Calculated properties

When La₄Mg (105) [I4/mmm] is calculated with r2SCAN+rVV10, the surface energy γ is 0.90 J/m2. When MgXe₇I₈F₅₆ (100) [C2/m] is calculated with r2SCAN+rVV10 (remark: perhaps lowered by a distortion), the surface energy γ is 0.22 J/m2.